First-principles data

CLu$_4$Se$_3$ in Cmmm by SevenNet-0 (machine-learned potential) -> lowest zone-centre optic mode frequency (negative when imaginary) 59.63 cm⁻¹